DFT results

When rhombohedral NdBi3O6 (#146) is calculated with r2SCANh, the volume is 16 Å³ per atom.